Simulation summary

Ni4InSb in P-6m2, (11-20)-oriented surface, slab thickness = 4.3 Å
functional: PET-OMat-S (machine-learned potential)
surface energy per unit area: 0.93 J m-2

wurtzite InSb, (11-20)-oriented surface, slab thickness = 4.6 Å
functional: PET-OMAD-S (machine-learned potential)
surface energy per unit area: 0.36 J m-2

La2Au2SnAs in P-6m2, (11-20)-oriented surface, slab thickness = 7.0 Å
functional: PET-MAD-S 1.6 (machine-learned potential)
surface energy per unit area: 1.01 J m-2

rock salt InTe, (001)-oriented surface, slab thickness = 6.3 Å
functional: rVV10
surface energy per unit area: 0.30 J m-2

wurtzite InAs in P6_3mc, (10-10)-oriented surface, slab thickness = 7.4 Å
functional: r²SCAN+rVV10
remark: doubtful: it includes the strain energy of another functional's geometry
surface energy per unit area: 0.59 J m-2
experimental value: InAs (F-43m): surface energy 0.43 J/m² (single crystal, (110) face, indentation)

B2 ScAg in Pm-3m, (110)-oriented surface, slab thickness = 9.7 Å
functional: DFT-LDA
remark: doubtful: it includes the strain energy of another functional's geometry
surface energy per unit area: 1.33 J m-2

L12 PtNi3 in Pm-3m, (111)-oriented surface, slab thickness = 6.3 Å
functional: GGA-PBE
surface energy per unit area: 1.79 J m-2

ordered MgS0.8Se0.2 in R3m, (11-20)-oriented surface, slab thickness = 8.1 Å
functional: r²SCAN
remark: doubtful: it includes the strain energy of another functional's geometry
surface energy per unit area: 0.63 J m-2

rutile IrO2, (100)-oriented surface, slab thickness = 6.7 Å
functional: GGA-PBEsol
surface energy per unit area: 2.23 J m-2

vacancy-ordered double perovskite Rb2PdCl6 in Fm-3m, (111)-oriented surface, slab thickness = 22.8 Å
functional: GGA-PBEsol
surface energy per unit area: 0.08 J m-2

TiBi2AlO6 in R-3, (11-20) surface, 11.1 Å film
functional: MACE-MPA-0 (machine-learned potential)
surface energy per unit area: 0.37 J m-2

CaMgGe in F-43m, (110)-oriented surface, slab thickness = 19.2 Å
functional: WC
remark: doubtful: it includes the strain energy of another functional's geometry
surface energy per unit area: 0.85 J m-2